compound; space group; theory; result
MoNi₆Cu; P4/mmm; r2SCAN; "interband contribution to ε2 at 3 eV 16; interband contribution to ε2 at 5 eV 6.2"
La₂Mg₄PtAu; Amm2; r2SCAN; "interband contribution to ε2 at 0.5 eV 56; interband contribution to ε2 at 0.75 eV 42; interband contribution to ε2 at 1 eV 30; interband contribution to ε2 at 1.25 eV 25; interband contribution to ε2 at 1.5 eV 25; interband contribution to ε2 at 2 eV 21"
LaPtAl₆; P4/mmm; r2SCAN; "interband contribution to ε2 at 0.5 eV 45; interband contribution to ε2 at 0.75 eV 43; interband contribution to ε2 at 1 eV 33; interband contribution to ε2 at 1.25 eV 29; interband contribution to ε2 at 1.5 eV 26; interband contribution to ε2 at 2 eV 23"
Ag₆ZnIn; P4/mmm; r2SCAN; "interband contribution to ε2 at 0.5 eV 83; interband contribution to ε2 at 0.75 eV 30; interband contribution to ε2 at 1 eV 12; interband contribution to ε2 at 1.25 eV 6.7; interband contribution to ε2 at 1.5 eV 7.6; interband contribution to ε2 at 2 eV 7.6"